First-principles data

(111) V<sub>2</sub>MgO<sub>6</sub> surface [No. 12]; r2SCAN meta-GGA; surface energy: 0.57 J/m2
(011) V<sub>5</sub>CuBiAg<sub>5</sub>Cs<sub>12</sub>Te<sub>24</sub> surface [No. 1]; r2SCAN+rVV10; surface energy: 0.23 J/m2
(0001) Ti<sub>16</sub>N<sub>17</sub> surface [No. 187]; r2SCAN+rVV10; surface energy: 0.16 J/m2
(10-10) Zn<sub>4</sub>TeSe<sub>3</sub> surface [No. 156]; r2SCAN+rVV10; surface energy: 0.44 J/m2
(01-18) Al<sub>4</sub>Co<sub>3</sub>Mn surface [No. 166]; r2SCAN meta-GGA; surface energy: 1.94 J/m2
Ba2LaBO5 [I4/mcm], (211) surface; r2SCAN meta-GGA (remark: perhaps lowered by a distortion); surface energy: 0.41 J/m2
(103) HfTe surface [No. 109]; r2SCAN+rVV10; surface energy: 1.37 J/m2
(100) CdMg<sub>4</sub>Na<sub>3</sub>OF<sub>11</sub> surface [No. 6]; r2SCAN+rVV10; surface energy: 0.86 J/m2
(101) HfRh<sub>2</sub>Ge surface [No. 139]; r2SCAN meta-GGA; surface energy: 1.91 J/m2
(11-23) LiNbO3-type SnMgO<sub>3</sub> surface; r2SCAN meta-GGA (remark: may be polar); surface energy: 2.01 J/m2
K3BiO [P21/m], (10-1) surface; r2SCAN+rVV10 (remark: perhaps lowered by a distortion); surface energy: 0.33 J/m2
(110) AlZnAsTe surface [No. 113]; r2SCAN meta-GGA; surface energy: 0.55 J/m2